Computed values

crystal  space group  method  remark  energy of mixing from InSe and GaSe in the I4/mcm structure [meV/atom]
InGa7Se8  P-42m  AM05  doubtful: it includes the strain energy of another functional's geometry  21.22
GaInSe2  P4/nbm  AM05  doubtful: it includes the strain energy of another functional's geometry  18.49